* Zn<sub>2</sub>Sc in P-62m, #189: hybrid DFT (HSE06) (remark: doubtful: it includes the strain energy of another functional's geometry) energy relative to the P6/mmm structure 17.19 meV/atom
* Cu<sub>2</sub>Ti in Cmcm, #63: HSEsol (remark: doubtful: it includes the strain energy of another functional's geometry) energy relative to the P6/mmm structure -25.54 meV/atom